Simulation summary

Formula & Space group & Case & Method & Remark & Result \\
\hline
amorphous SiO$_{2}$ surface with 1.4 free OH/nm² & - & etch step (*O)SiF3 + H2O(g) → *OH + SiF3(OH)(g) (H2O breaking the last Si-O back bond; once the site has reacted with 2 HF), reacting Si initially has nearest neighbors F at 1.56, 1.57 and 1.58 Å and O at 1.59 Å and loses its bond to the one at 1.59 Å, 1.45 nm² cell & r2SCAN+rVV10 & one patch of a glass that a learned potential made; one site of one small amorphous model; the surface is metastable, as it has a lower form & top of the slab's occupied states relative to vacuum at the end of the step, with any evolved gas removed -7.81 eV; E$_{LUMO}$ − E$_{vac}$ of the slab (after the step, any gaseous product desorbed) -2.18 eV; dipole moment change Δμ$_{z}$ per cell (z pointing out of the surface, after minus before the step, any volatile product removed) 0.11 e Å \\
hydroxylated monoclinic HfO$_{2}$(-111) surface (2.3 terminal OH/nm², 2.3 bridging OH/nm²) & - & C atom (in C5O5W; bonded to O and W; C-O 1.14 Å, C-W 2.07 Å; one of 4 alike) of the adsorbed product of the step W(CO)6 → W(CO)5* + CO, surface concentration Γ = 0.76 nm⁻² & r2SCAN ΔSCF on r2SCAN+rVV10 geometries & its lab check passed, but had no case like this; the product may have lower forms & C 1s core-level binding energy (CLBE, from the surface's pre-adsorption vacuum level, aligned to one measured peak) 292.11 eV \\
Al$_{2}$O$_{3}$/GaN(0001) interface with a nearby oxygen vacancy & - & 2.7 Å into the amorphous Al2O3 from interface 1, the Ga face, (0001), of GaN against Al2O3, total charge +2, reaction: H in the O vacancy + H on a nearby anion → the vacancy + H2 & r2SCAN + harmonic transition-state theory & one path at one site in one model; only H's modes are counted, with one too many at the saddle; no tunnelling; not checked against measurements & forward H/D kinetic isotope effect at 125 °C 2.2; forward H/D kinetic isotope effect at 400 °C 1.5; k$_{H}$/k$_{D}$ for the reverse reaction at 125 °C 2.0; k$_{H}$/k$_{D}$ for the reverse reaction at 400 °C 1.6 \\
amorphous Ga-Zn oxide (Ga:Zn = 2:1) & - & O vacancy holding one H (charge 0; as H on metal; the missing O was bonded to 2 Ga and 2 Zn; nearest metals Zn at 1.9 Å, Ga at 2.0 Å, Zn at 2.4 Å, Ga at 2.4 Å and Zn at 3.4 Å) & LAK on r2SCAN geometries & not checked against measurements; a learned potential made the glass; it may ionize in a larger cell; this form is never the stable one in HSE06 & standard deviation of the full EPR spectrum due to In, Ga and H hyperfine splittings 118.0 mT; root-mean-square width of the entire electron spin resonance spectrum arising from indium, gallium and hydrogen hyperfine interactions (neglecting the nucleus that broadens it most) 9.9 mT; participation ratio P of the spin distribution (~170-atom cell, whole cell = 1) 0.037 \\
amorphous indium zinc oxide with an atomic In:Zn ratio of 2:1 & - & Zn atom (bonded to 4 O; 3.16 Å from the defect) at an O vacancy (charge +2; the missing O was bonded to 3 In and 1 Zn; nearest metals In at 2.0 Å, Zn at 2.4 Å, In at 2.5 Å, In at 2.6 Å and Zn at 3.2 Å) & r²SCAN & not checked against measurements; a learned potential made the glass; without the cell's charged background, about 0.2 eV higher per unit of positive charge; with the core hole its sign may differ & initial-state Zn 1s core-level shift (CLS) from the mean Zn binding energy in the defect-free film 0.39 eV; initial-state contribution to the Zn 1s binding energy shift, referenced to the same atom with no defect present 0.27 eV \\
carbon & #227 & Cd substitutional (Cd$_{\mathrm{C}}$), charge +1, spin 3/2, about Td symmetry, nucleus: C with 3 C at 1.49 Å and 1 Cd at 1.92 Å, with the most spin, mean of 4 alike & r2SCAN on HSE06 geometries & in a test radical the isotropic part was over 25% off the all-electron value & A$_{iso}$(¹³C) 27.4 MHz; anisotropic ¹³C HFC A$_{aniso}$ (A∥ = A$_{iso}$ + 2A_aniso) 17.9 MHz \\
amorphous Al$_{2}$O$_{3}$ with 2.7 S-for-O substitutions per nm² on its originally clean surface & - & 1.11 nm² supercell & r2SCAN+rVV10 & a rebuilt layer, which a real surface needn't reach; one patch of a glass that a learned potential made & avg. Bader partial charge prior to modification, surface Al binding 1 added S 2.58 e; mean net atomic charge (Bader) after modification, surface Al with 1 added S neighbours 2.52 e; average initial length of the Al–O back bonds left unbroken by the modification, for surface Al atoms that bond to 1 added S 1.812 Å; avg. Al-O back bond length, modified surface, intact bonds, surface Al with 1 added S 1.802 Å \\
vapor-phase conversion of ZrF$_{4}$ and GeH$_{3}$ into ZrF$_{3}$ and GeH$_{3}$F by an abstraction mechanism & - & - & ωB97M-V//ωB97X-D3(BJ) & this method missed its lab check on activation energies; the saddle lies below the separated products & activation enthalpy at 298 K relative to the separated reactants on the doublet surface 82.8 kJ/mol \\
a free-standing (100) film of 6 cation layers cut from polar orthorhombic (Pca21) HfO2 & - & polar axis c, 1×2 cell, bare, doped with 1 Be for Hf and 1 O vacancy per 51 Å² cell, dopants in the outermost cation layer & r2SCAN on r2SCAN+rVV10 geometries & the same calculation in r2SCAN+rVV10 missed its lab check; the doped film is only metastable; the doped film is only metastable with the dopants in the middle; includes a rearrangement of a face with the dopants in the middle & Be segregation energy from the middle of the slab, negative values favourable -1.856 eV per Be \\
post-reactive complex in the gas-phase abstraction reaction of ReF$_{6}$ with SiCl$_{3}$ to give ReF$_{5}$ and SiCl$_{3}$F & - & S = 1 & r2SCAN-D4//ωB97X-D3(BJ) & not checked against measurements; strong spin-orbit coupling is left out & ΔH_298 with respect to the isolated reactants -259.3 kJ/mol \\
wurtzite aluminum nitride & #186 & S–vacancy defect pair (S$_{\mathrm{N}}$–V$_{\mathrm{N}}$), charge -1, spin 1/2, about C1 symmetry, nucleus: Al with 4 N at 1.86 to 1.90 Å, 6.07 Å from the atom with the most spin & PBEsol on HSE06 geometries & - & e²qQ/h of ²⁷Al -4.06 MHz; net spin within the atom's Voronoi cell 0.009 electrons \\
amorphous indium gallium oxide with an atomic In:Ga ratio of 1:2 & - & In atom (bonded to 6 O; 3.83 Å from the defect) at interstitial H (charge -1; as H on metal; nearest metals In at 1.7 Å, In at 2.3 Å, Ga at 3.0 Å, In at 3.1 Å and Ga at 3.1 Å) & HSE06 on r2SCAN geometries & such values missed their lab check, which had only other elements; a learned potential made the glass; usually not the lowest form at this charge & ¹¹⁵In C_Q -267 MHz \\